DFT results

DFT-r2SCAN gives a substitutionally disordered alloy of Zr(Zn₁₋ₓVₓ)₂ (x = 0.25) (Fd3̄m, No. 227) a V/N of 16.8 Å³/atom.